Calculated properties

Formula & System & Theory & Remark & Result \\
\hline
wurtzite GaN with 8.33% Sr and 8.33% Ti on the cation sublattice & zero stress, single Ga$_{40}$Sr$_4$Ti$_4$N$_{48}$ SQS, homogeneous polarization switching via the nonpolar h-BN-like phase & LDA & not checked against measurements & switching barrier 376.5 meV per formula unit; energy of the reversed state relative to the start, with the dopants left in place 13.2 meV per formula unit; spontaneous polarization (half the charge switched along c) 129.1 μC/cm² \\
Pca2_1 Hf$_{0.5}$Zr$_{0.5}$O$_2$:Nb with 12.5% Nb and 3.12% charge-compensating vacancies, both on the cation sublattice & stress-free, single Zr$_{14}$Hf$_{13}$Nb$_4$O$_{64}$ special quasirandom structure, lowest-barrier path found without constraints for polarization reversal in 32 formula units & PBEsol & not checked against measurements & switching barrier 40.8 meV per formula unit \\
polar orthorhombic (Pca21) HfO2 with Gd on 12.5% of the cation sites and Ta on 12.5% of the cation sites & stress-free, one quasi-random Hf24Gd4Ta4O64 cell, uniform polarization reversal with the polar and spacer layers swapping roles & PBEsol & not checked against measurements; another path to the same state is lower & switching barrier 66.6 meV per formula unit \\
polar orthorhombic (Pca21) ZrO2 with Gd on 3.12% of the cation sites and F on 1.56% of the anion sites & stress-free, one quasi-random Zr31GdO63F cell, lowest unconstrained path found for polarization reversal in 32 formula units & r²SCAN+rVV10 & not checked against measurements; its saddle is one of uniform reversal & switching barrier 39.3 meV per formula unit \\
Al/F co-substituted polar orthorhombic Hf$_{0.5}$Zr$_{0.5}$O$_2$, Al at 12.5% of the cation sublattice and F at 6.25% of the anion sublattice & stress-free, single Hf$_{14}$Zr$_{14}$Al$_4$O$_{60}$F$_4$ special quasirandom structure, lowest-barrier path found without constraints for polarization reversal in 32 formula units & HSE06 on r²SCAN+rVV10 geometries & not checked against measurements; a more distorted form of the stress-free polar phase is lower & switching barrier 39.1 meV per formula unit \\
wurtzite GaN with La on 16.7% of the cation sites & (0001) film at +1% biaxial strain, one quasi-random Ga40La8N48 cell, lowest unconstrained path found for polarization reversal in 48 formula units & LDA & not checked against measurements & switching barrier 66.9 meV per formula unit \\
vacancy-compensated Sr-doped Pca2₁ HfO$_2$, Sr on 3.12% of cation sites and vacancies on 1.56% of O sites & (111) layer under equibiaxial strain of -2%, one Hf$_{31}$SrO$_{63}$ special quasi-random cell, domain-wall-free switching with interchange of spacer and polar sublayers & r²SCAN+rVV10 & not checked against measurements & switching barrier 66.8 meV per formula unit; energy of the reversed state relative to the start, with the dopants left in place 34.7 meV per formula unit; spontaneous polarization (half the charge switched along c) 52.7 μC/cm²; spontaneous polarization (normal to the film) 31.4 μC/cm² \\
Ti-alloyed polar Pca2₁ ZrO$_2$ with Ti on 6.25% of cation sites & (001) layer under equibiaxial strain of -1%, one Zr$_{30}$Ti$_2$O$_{64}$ special quasi-random cell, domain-wall-free switching with interchange of spacer and polar sublayers & r²SCAN+rVV10 & not checked against measurements & switching barrier 42.5 meV per formula unit; energy of the reversed state relative to the start, with the dopants left in place 0.0 meV per formula unit; spontaneous polarization (half the charge switched along c) 57.1 μC/cm² \\
Lu-doped wurtzite AlN with Lu on 4.17% of cation sites & stress-free, single Al$_{46}$Lu$_2$N$_{48}$ special quasirandom structure, lowest-barrier path found without constraints for polarization reversal in 48 formula units & r2SCAN & not checked against measurements & switching barrier 82.3 meV per formula unit \\
polar orthorhombic (Pca21) ZrO2 with Sc on 6.25% of the cation sites and compensating vacancies on 1.56% of the O sites & (001) film at +2% biaxial strain, one quasi-random Zr30Sc2O63 cell, lowest unconstrained path found for polarization reversal in 32 formula units & r2SCAN & not checked against measurements; the path passes a structure below both polar states & switching barrier 10.0 meV per formula unit \\
Pca21-phase ZrO$_2$ doped with 12.5% Gd and 6.25% Ti (cation-site basis) and containing 3.12% compensating O vacancies (O-site basis) & unstressed, one Zr$_{26}$Gd$_4$Ti$_2$O$_{62}$ SQS, uniform polarization inversion, SA-type oxygen displacement across the cation planes, Pbcm structure on the path & r2SCAN & not checked against measurements; the polar phase is strongly distorted & switching barrier 134.1 meV per formula unit; energy of the reversed state relative to the start, with the dopants left in place 42.1 meV per formula unit; spontaneous polarization (half the charge switched along c) 70.2 μC/cm² \\
Pca21-phase HfO$_2$ doped with 6.25% La and 6.25% Sc (cation-site basis) and containing 3.12% compensating O vacancies (O-site basis) & unstressed, one Hf$_{28}$La$_2$Sc$_2$O$_{62}$ SQS, uniform polarization inversion, SA-type oxygen displacement across the cation planes, Pbcm structure on the path & LDA & not checked against measurements & switching barrier 141.7 meV per formula unit; energy of the reversed state relative to the start, with the dopants left in place -4.5 meV per formula unit; spontaneous polarization (half the charge switched along c) 66.2 μC/cm² \\
Zr-substituted polar orthorhombic HfO$_2$ (25% of cation sites) with plane-by-plane dopant filling of adjacent cation planes normal to the Pca2_1 c axis & unclamped Hf$_{24}$Zr$_8$O$_{64}$ supercell, homogeneous polarization inversion that interconverts the polar and nonpolar layers & HSE06 on r²SCAN+rVV10 geometries & not checked against measurements; may be too low, as this method's own top may lie elsewhere; another path to the same state is lower & switching barrier 48.6 meV per formula unit \\
polar orthorhombic (Pca21) HfO2 with Ti on 6.25% of the cation sites & (001) film at -3% biaxial strain, one quasi-random Hf30Ti2O64 cell, lowest unconstrained path found for polarization reversal in 32 formula units & HSE06 on r²SCAN+rVV10 geometries & not checked against measurements; the path passes a structure below both polar states & switching barrier 29.3 meV per formula unit \\
La-doped wurtzite AlN with La on 16.7% of cation sites & uniform switching path through layered-hexagonal, (0001) film, ε$_{biax}$ = 0%, one quasirandom Al$_{40}$La$_8$N$_{48}$ cell & HSE06 on r²SCAN+rVV10 geometries & not checked against measurements & switching barrier 431.5 meV per formula unit \\
vacancy-compensated La-doped Pca2₁ Hf$_{0.5}$Zr$_{0.5}$O$_2$, La on 6.25% of cation sites and vacancies on 1.56% of O sites & (001) layer under equibiaxial strain of -1%, one Hf$_{15}$Zr$_{15}$La$_2$O$_{63}$ special quasi-random cell, domain-wall-free switching with interchange of spacer and polar sublayers & HSE06 on r²SCAN+rVV10 geometries & not checked against measurements & switching barrier 53.2 meV per formula unit \\